r2SCAN run on CaRu2GeP (I4mm), (001) surface, ending in half a plane of Ca over P and, on the other side, ending in half a plane of Ca over Ge finished: average surface formation energy = 0.96 J/m^2, half the trace of the mean surface stress tensor (tensile positive) = 0.1 N/m
r2SCAN+U run on BiCr3(BO3)4 (R32), (10-11)-oriented surface, outermost layer O, subsurface O and B and, on the other side, outermost layer O, subsurface O and Cr finished: average surface formation energy = 1.02 J/m^2, height of occupied surface states above the valence-band maximum (VBM) = 0.38 eV, energy of the lowest unoccupied surface state below the CBM = 0.96 eV, half the trace of the mean surface stress tensor (tensile positive) = 1.5 N/m
r2SCAN run on Fe2Rh4ZnGa (P4/mmm), (101)-oriented surface, outermost layer a half layer of Rh, subsurface 2 Fe and, on the other side, outermost layer a half layer of Rh, subsurface ZnGa finished: average surface formation energy = 2.61 J/m^2, half the trace of the mean surface stress tensor (tensile positive) = 2.1 N/m
r2SCAN run on Rh2Al5 (P63/mmc), (10-10)-oriented surface, outermost layer 2 Al, subsurface Al and, on the other side, outermost layer Al, subsurface 2 Rh finished: average surface formation energy = 1.63 J/m^2, half the trace of the mean surface stress tensor (tensile positive) = 2.1 N/m
r2SCAN run on SrNb4O6 (P4/mmm), (001)-oriented surface, outermost layer Sr, subsurface O and, on the other side, outermost layer 2 O, subsurface Nb finished: average surface formation energy = 1.06 J/m^2, half the trace of the mean surface stress tensor (tensile positive) = 0.7 N/m
r2SCAN+rVV10 run on Sn2S3 (P21/m), (100)-oriented surface, outermost layer S, subsurface Sn (out of SnS) and SnS and, on the other side, outermost layer S (out of SnS), subsurface Sn finished: average surface formation energy = 0.32 J/m^2, half the trace of the mean surface stress tensor (tensile positive) = 0.8 N/m
r2SCAN run on LuPt2Si2 (P4/nmm), (001)-oriented surface, outermost layer Pt, subsurface 2 Si and, on the other side, outermost layer Lu, subsurface Si finished: average surface formation energy = 1.89 J/m^2, half the trace of the mean surface stress tensor (tensile positive) = 1.1 N/m
r2SCAN run on LaAu3In4 (P4/mmm), (100)-oriented surface, outermost layer LaAuIn2, subsurface Au2In2 and, on the other side, outermost layer Au2In2, subsurface LaAuIn2 finished: average surface formation energy = 0.82 J/m^2, half the trace of the mean surface stress tensor (tensile positive) = 1.2 N/m
r2SCAN run on Li2AgSn (F-43m), (111)-oriented surface, outermost layer a half layer of Li, subsurface Li and Sn and, on the other side, outermost layer a half layer of Li, subsurface Ag finished: average surface formation energy = 0.75 J/m^2, half the trace of the mean surface stress tensor (tensile positive) = -0.1 N/m
r2SCAN run on Gd2CuO4 (Cmce), (111)-oriented surface, outermost layer O, subsurface 2 Cu and, on the other side, outermost layer 2 O, subsurface 2 Gd finished: average surface formation energy = 1.19 J/m^2, half the trace of the mean surface stress tensor (tensile positive) = 2.1 N/m
r2SCAN run on ordered Sr0.8Ca0.2O (I4/m), (110)-oriented surface, outermost layer SrO, subsurface CaO and, on the other side, outermost layer SrO, subsurface SrO finished: average surface formation energy = 0.95 J/m^2, height of occupied surface states above the valence-band maximum (VBM) = 0.29 eV, energy of the lowest unoccupied surface state below the CBM = 0.83 eV, half the trace of the mean surface stress tensor (tensile positive) = 0.8 N/m
r2SCAN run on Nb3Si2 (P4/mbm), (110)-oriented surface, outermost layer a half layer of Si, subsurface Nb and, on the other side, outermost layer a half layer of Si, subsurface Nb2Si2 finished: average surface formation energy = 2.42 J/m^2, half the trace of the mean surface stress tensor (tensile positive) = 2.7 N/m
r2SCAN+rVV10 run on Ba2GdCl7 (P21/c), (010)-oriented surface, outermost layer Ba, subsurface Cl and Cl and, on the other side, outermost layer Cl, subsurface Gd finished: average surface formation energy = 0.49 J/m^2, height of occupied surface states above the valence-band maximum (VBM) = 0.66 eV, half the trace of the mean surface stress tensor (tensile positive) = 0.2 N/m
r2SCAN run on Zr2Ag (I4/mmm), (101)-oriented surface, outermost layer Ag, subsurface Zr and, on the other side, outermost layer Zr, subsurface Zr finished: average surface formation energy = 1.86 J/m^2, half the trace of the mean surface stress tensor (tensile positive) = 2.0 N/m
r2SCAN run on TbAuGe (P63mc), (10-12)-oriented surface, outermost layer a half layer of Au, subsurface Ge and 2 Tb and, on the other side, outermost layer a half layer of Au, subsurface Ge finished: average surface formation energy = 1.21 J/m^2, half the trace of the mean surface stress tensor (tensile positive) = 0.8 N/m
r2SCAN run on LaTi2Ir2 (I4/mmm), (101)-oriented surface, outermost layer La, subsurface Ti and, on the other side, outermost layer Ti, subsurface Ir finished: average surface formation energy = 1.80 J/m^2, half the trace of the mean surface stress tensor (tensile positive) = 1.9 N/m